Simulation summary

compound	system	theory	remark	result
amorphous SiO2 with 4.1 OH per nm²	tricarbonyl(trimethylenemethane)ruthenium adsorbed on a full inhibitor layer of HCOOH (bound by HCOOH + OH* → CHO2* + H2O; 4.1 per nm²), less one molecule per cell,, 1.45 nm² cell, gas at 10 Pa	transition-state theory on HSE06-D3(BJ)//r²SCAN+rVV10	not checked against measurements; one patch of a glass that a learned potential made; the slab has a lower form; with estimated vibrations	log₁₀ of the equilibrium fractional surface coverage of the undissociated molecule at 250 °C, reactions excluded -8.8
clean ruthenium (0001) surface	tricarbonyl(trimethylenemethane)ruthenium adsorbed, lateral cell area 1.01 nm², under 10 Pa of gas	transition-state theory on rev-vdW-DF2//r²SCAN+rVV10	this method missed its lab check on desorption; the adsorbed molecule has a nearly broken bond	log₁₀ of the equilibrium fractional surface coverage of the undissociated molecule at 250 °C, reactions excluded 0.0
a-Si3N4 surface bearing 4.3 NH2 groups and 4.3 NH groups per nm²	RuO4 adsorbed on a full inhibitor layer of pivalic acid (bound by tBuCOOH + NH2* → C5H9O2* + NH3; 3.4 per nm²), lateral cell area 1.16 nm², under 10 Pa of gas	transition-state theory on optB88-vdW//r²SCAN+rVV10	not checked against measurements; its electronic state is in doubt; one patch of a glass that a learned potential made; the slab has a lower form; with estimated vibrations	log₁₀ of the equilibrium fractional surface coverage of the undissociated molecule at 250 °C, reactions excluded -8.1
hydroxylated ZrO2(-111) in the monoclinic phase, with 4.5 bridging OH/nm²	tricarbonyl(trimethylenemethane)ruthenium adsorbed on a full inhibitor layer of 3-hexyne (bound by hexyne + H* → C6H11*; 3.0 per nm²), less one molecule per cell,, lateral cell area 1.33 nm², under 10 Pa of gas	transition-state theory on r²SCAN+rVV10	not checked against measurements; the reference layer relaxed to a lower form; with estimated vibrations	log₁₀ of the equilibrium fractional surface coverage of the undissociated molecule at 250 °C, reactions excluded -8.1
bare Mo(110)	MoO2Cl2 adsorbed on a full inhibitor layer of phenol (bound by phenol → C6H5O* + ½ H2; 2.6 per nm²), 1.54 nm² cell, gas at 10 Pa	transition-state theory on rev-vdW-DF2//r²SCAN+rVV10	not checked against measurements; with estimated vibrations	log₁₀ of the equilibrium fractional surface coverage of the undissociated molecule at 400 °C, reactions excluded -10.2
clean TiN(100)	MoOF4 adsorbed on a full inhibitor layer of aniline (bound by aniline → C6H6N* + ½ H2; 4.5 per nm²), lateral cell area 1.78 nm², under 10 Pa of gas	transition-state theory on rev-vdW-DF2//r²SCAN+rVV10	not checked against measurements; the adsorbed precursor is ionized, so this holds only at about one per cell; with estimated vibrations	log₁₀ of the equilibrium fractional surface coverage of the undissociated molecule at 400 °C, reactions excluded -7.5
clean copper (111) surface	bis(ethylcyclopentadienyl)ruthenium adsorbed on a full inhibitor layer of methanethiol (bound by MeSH → CH3S* + ½ H2; 6.1 per nm²), lateral cell area 1.48 nm², under 10 Pa of gas	transition-state theory on rev-vdW-DF2//r²SCAN+rVV10	not checked against measurements; with estimated vibrations	log₁₀ of the equilibrium fractional surface coverage of the undissociated molecule at 250 °C, reactions excluded -8.4
AlN(0001) with 3/4 ML NH2 and 1/4 ML NH3 on the top-layer Al atoms	bis(ethylcyclopentadienyl)ruthenium adsorbed, lateral cell area 1.00 nm², under 10 Pa of gas	transition-state theory on ωB97M-V//r²SCAN+rVV10	not checked against measurements; crowded by its periodic images; the polar slab has an unscreened field	log₁₀ of the equilibrium fractional surface coverage of the undissociated molecule at 250 °C, reactions excluded -5.2
clean cobalt (0001) surface	H2 adsorbed on a full inhibitor layer of bis(dimethylamino)dimethylsilane (bound by SiMe2(NMe2)2 → SiC6H17N2* + ½ H2; 0.7 per nm²), lateral cell area 1.47 nm², under 10 Pa of gas	transition-state theory on rev-vdW-DF2//r²SCAN+rVV10	r2SCAN+rVV10 missed its lab check on layers' densities and losses; includes a rearrangement of the surface	log₁₀ of the equilibrium fractional surface coverage of the undissociated molecule at 250 °C, reactions excluded -9.1
amorphous Al2O3 film surface with an areal OH density of 7.2/nm²	Mo(CO)6 adsorbed on a full inhibitor layer of hexanethiol (bound by HexSH + OH* → C6H13S* + H2O; 4.5 per nm²), lateral cell area 1.11 nm², under 10 Pa of gas	transition-state theory on HSE06-D3(BJ)//r²SCAN+rVV10	not checked against measurements; one patch of a glass that a learned potential made; the slab has a lower form; with estimated vibrations	log₁₀ of the equilibrium fractional surface coverage of the undissociated molecule at 250 °C, reactions excluded -8.6
Cu2O(100) with 5.6×10¹⁴ cm⁻² bridging OH (copper native oxide model)	tricarbonyl(trimethylenemethane)ruthenium adsorbed on a full inhibitor layer of 3-hexyne (bound by hexyne + H* → C6H11*; 2.8 per nm²), lateral cell area 1.43 nm², under 10 Pa of gas	transition-state theory on r²SCAN+rVV10	not checked against measurements; with estimated vibrations	log₁₀ of the equilibrium fractional surface coverage of the undissociated molecule at 250 °C, reactions excluded -9.4
bare C54-TiSi2(001)	MoCl5 adsorbed on a full inhibitor layer of butanal (bound by butanal → C4H7O* + H*; 3.8 per nm²), 1.57 nm² cell, gas at 10 Pa	transition-state theory on optB88-vdW//r²SCAN+rVV10	not checked against measurements; the inhibitors move aside, over an unknown barrier; the slab has a lower form; with estimated vibrations	log₁₀ of the equilibrium fractional surface coverage of the undissociated molecule at 400 °C, reactions excluded 0.0
amorphous HfO2 film surface with an areal OH density of 6.7/nm²	tricarbonyl(trimethylenemethane)ruthenium adsorbed on a full inhibitor layer of bis(dimethylamino)dimethylsilane (bound by SiMe2(NMe2)2 + H* → SiC4H12N* + C2H7N; 1.7 per nm²), lateral cell area 1.19 nm², under 10 Pa of gas	transition-state theory on ωB97M-V//r²SCAN+rVV10	not checked against measurements; one patch of a glass that a learned potential made; with estimated vibrations	log₁₀ of the equilibrium fractional surface coverage of the undissociated molecule at 250 °C, reactions excluded -8.4
clean tantalum (110) surface	HfCl4 adsorbed, lateral cell area 1.23 nm², under 10 Pa of gas	transition-state theory on r²SCAN+rVV10	-	log₁₀ of the equilibrium fractional surface coverage of the undissociated molecule at 250 °C, reactions excluded 0.0
amorphous WO3 with 4.1 OH per nm² (a model of tungsten's native oxide)	bis(acetylacetonato)dioxomolybdenum adsorbed, 1.46 nm² cell, gas at 10 Pa	transition-state theory on HSE06-D3(BJ)//r²SCAN+rVV10	not checked against measurements; one patch of a glass that a learned potential made	log₁₀ of the equilibrium fractional surface coverage of the undissociated molecule at 250 °C, reactions excluded -2.0
clean tungsten (110) surface	tricarbonyl(trimethylenemethane)ruthenium adsorbed on a full inhibitor layer of butanal (bound by butanal → C4H7O* + ½ H2; 4.0 per nm²), less one molecule per cell,, lateral cell area 1.48 nm², under 10 Pa of gas	transition-state theory on rev-vdW-DF2//r²SCAN+rVV10	not checked against measurements; it binds more strongly between the inhibitors; with estimated vibrations	log₁₀ of the equilibrium fractional surface coverage of the undissociated molecule at 250 °C, reactions excluded -7.7